First-principles data

Within DFT (r2SCAN), the point defect Ni_Co in tetragonal Cr2Rh9Co (space group P4/mmm) (sublattice concentration 1/4) (remark: doubtful) is found to have a substitution energy of -0.22 eV.
Within hybrid DFT (HSE06), a (010) slab of monoclinic Ca2Pd2Bi (space group C2/c) (5.6 Å slab) is found to have a work function of 3.58 eV.
The point defect Sn_Ga in cubic Mn2RhGa (space group F-43m) (sublattice concentration 1/8) was studied in PET-OMat-S (machine-learned potential) (remark: not the ground state), where its substitution energy equals 0.72 eV.
Ag substituting for Au (next to 6 Au and 6 Pd) in Pd2Au7 (space group P-31m) (1 in 21) was studied in hybrid DFT (HSE06), where its density of states within about 0.4 eV of the Fermi level equals 0.259 states/eV per atom.